Computed values

Within HISS, defect complex of an oxygen vacancy and an added sulfur atom near the a-HfO2/a-SiO2 heterointerface (in the amorphous HfO2, 1.2 Å away from interface 1) (remark: one site in one model; includes a wider rearrangement of the stack; not checked against measurements) is found to have a binding energy with respect to atomic S (positive = exothermic binding), q = 0 → 0 of 6.05 eV and a binding energy of S relative to a free S atom (positive if bound), Fermi level at the CBM of amorphous HfO2 of 6.05 eV.

Within DFT-HSE06, (V_O + S) near the interface of GaN(0001) with overlying Al2O3 (0.8 Å from the Ga-face GaN (0001) interface (interface 1) into the amorphous Al2O3) (remark: one site in one model; not checked against measurements) is found to have a binding energy with respect to atomic S (positive = exothermic binding), q = +1 → +1 of 2.76 eV, a binding energy with respect to atomic S (positive = exothermic binding), q = 0 → 0 of 4.49 eV and an energy cost of removing the bound S as a free atom with E_F at the conduction band edge of GaN of 4.49 eV.